{"compound": "rhombohedral VMo6", "space_group": "R-3m, no. 166", "method": "DFT (PBEsol)", "lowest optical phonon at the zone centre (negative if imaginary) [cm⁻¹]": 176.2, "resistivity from phonons at 300 K (in the basal plane) [μΩ cm]": 5.545, "resistivity from phonons at 300 K (along c) [μΩ cm]": 5.660, "electron-phonon coupling constant λ": 0.315, "electrons' mean free path at 300 K [nm]": 14.16}
{"compound": "Ta2CoAl3", "space_group": "R-3m", "system": "-0.5% uniaxial strain along [11-20]", "method": "PBEsol+DMFT", "calculated band gap [eV]": 0.00}
{"compound": "hexagonal ScInCO", "space_group": "P6_3mc, no. 186", "method": "MACE-MPA-0 (machine-learned potential)", "elastic constant C44 [GPa]": 27.53, "Poisson's ratio (Hill average)": 0.316, "longitudinal speed of sound in a polycrystal [km/s]": 5.566, "transverse speed of sound in a polycrystal [km/s]": 2.887, "elastic Debye temperature [K]": 398.1}
{"compound": "tetragonal CsCuI2", "space_group": "P4/nmm, no. 129", "method": "DFT (PBEsol)", "formation energy [eV per atom]": -0.94}
{"compound": "triclinic Be3ZnCd2S4Se2", "space_group": "P1, no. 1", "method": "r2SCAN meta-GGA", "static dielectric constant": 9.2}
{"compound": "K2Cd2SnTe4", "space_group": "C2/m", "method": "HSE06 hybrid DFT", "calculated band gap [eV]": 1.48}
{"compound": "trigonal BiGaSO6", "space_group": "P312, no. 149", "method": "PET-OMat-S (machine-learned potential)", "bulk modulus [GPa]": 154}
{"compound": "Ga2SbS4", "space_group": "I4/m", "system": "+1.6% biaxial strain in the (001) plane", "method": "MACE-MPA-0 (machine-learned potential)", "lowest optical phonon at the zone centre (negative if imaginary) [cm⁻¹]": -52.41}
{"compound": "hexagonal VP", "space_group": "P-6m2, no. 187", "method": "WC", "remark": "doubtful: the average over energy may be far from the value at the Fermi level itself, and can even change the other way", "density of states within about 0.4 eV of the Fermi level [states/eV per atom]": 0.503}
{"compound": "hexagonal SrHgSi", "space_group": "P6_3/mmc, no. 194", "system": "uniaxial strain ε = +0.8% along [0001]", "method": "DFT-LDA", "lowest optical phonon at the zone centre (negative if imaginary) [cm⁻¹]": 39.85}
{"compound": "tetragonal CoCu5", "space_group": "P4/mmm, no. 123", "system": "uniaxial strain ε = +1.5% along [001]", "method": "PET-OMat-S (machine-learned potential)", "remark": "without LO-TO splitting", "highest zone-center phonon frequency [cm⁻¹]": 249}
{"compound": "orthorhombic Sr2P", "space_group": "Pnnm, no. 58", "method": "HSE06 hybrid DFT", "formation energy [eV per atom]": -0.90}